Simulation summary

According to PBEsol, LuYO3 (P3m1) (-1% uniaxial strain along [11-20]) has a volume of 13 Å³ per atom.